Computed values

Calculations on Sr2TaMoO6 (space group Fm-3m) with r2SCAN+U shifted to the HSE06 gap yield an α_direct at λ = 589 nm of 0.055 per μm and a limiting efficiency of a 0.5-micrometre-thick solar cell based on the direct absorption spectrum of 3.7 %.